{"formula": "CrB-type YGe", "sg": "Cmcm, No. 63", "xc": "LDA", "lowest zone-center optical phonon frequency (negative if imaginary) [1/cm]": 110.9}
{"formula": "chalcopyrite silver aluminum telluride", "xc": "PET-OMAD-S (machine-learned potential)", "elastic stiffness c44 [GPa]": 22.32, "Poisson's ratio νH in the Hill approximation": 0.345, "longitudinal acoustic velocity (polycrystalline average) [km s⁻¹]": 3.583, "polycrystalline transverse sound velocity [km s⁻¹]": 1.741, "Debye temperature from elastic constants [K]": 187.4}
{"formula": "Hf4SO7", "sg": "P1", "case": "+1% uniaxial strain along [010]", "xc": "LDA", "remark": "doubtful", "effective mass of electrons [m_0]": 1.63}
{"formula": "trigonal mercury sulfide (HgS)", "sg": "P3121, No. 152", "case": "at p = 1 GPa", "xc": "PBEsol", "unit cell dimension a [Å]": 3.856, "length of lattice vector c [Å]": 9.456, "volumetric mass density [g/cm^3]": 9.519, "average distance from each atom to its closest neighbor [Å]": 2.659, "shortest Hg–X distance (X in the first shell) [Å]": 2.659, "distance from Hg to its farthest first-shell neighbor [Å]": 2.837, "expt.": "HgS (cinnabar, P3121) at ambient pressure: a = 4.15, c = 9.51 Å, density = 8.1 g/cm³"}